[DFT (PBEsol)] CdSn2Cl6 [No. 162]: reciprocal of the direction-averaged inverse hole effective mass = 0.684 m0, Hill shear modulus = 9.14 GPa, modulus of elasticity (Hill average) = 25.41 GPa, C11 = 48.45 GPa, C12 = 36.42 GPa, C13 = 33.67 GPa
[DFT (LDA)] Cd3ZnTe2Se2 [Cmm2]: reciprocal of the direction-averaged inverse hole effective mass = 0.128 m0, Hill shear modulus = 17.89 GPa, modulus of elasticity (Hill average) = 48.34 GPa, highest zone-center phonon frequency of the computed cell = 195.0 cm-1
[r2SCAN+rVV10] Na2Se3 [No. 36] (remark: doubtful): reciprocal of the direction-averaged inverse hole effective mass = 0.897 m0
[LAK] SnSSe [No. 156]: reciprocal of the direction-averaged inverse hole effective mass = 0.778 m0